Computed values

According to PBEsol, CoNi2Pd in P2/m, #10 has an electronic density of states near the Fermi level (within about 0.2 eV) of 1.355 states/eV per atom, a Fermi-surface average of v_F of 2.559 10⁵ m/s, a spin polarisation of the electronic states near the Fermi level of -78.01 % and a maximum site-projected spin moment of 1.880 μ_B. At the PBEsol level, CdZn4S5 in R3m shows an average volume per atom of 20 Å³/atom.